Calculated properties

Calculations on Na₃H(OH)₂ in #12 (element: Na, temperature: 600, vacancies: 2) with PET-MAD, by classical dynamics (remark: an upper limit) yield a log₁₀ D*(Na) (value or upper bound, 600 K, 2% Na vacancies, uMLIP MD) of -6.57 cm²/s and a base-10 logarithm of the sodium ion conductivity (or its upper limit) at 600 K with 2% vacancies on the sodium sublattice from molecular dynamics using a universal machine-learning potential of -1.60 S/cm.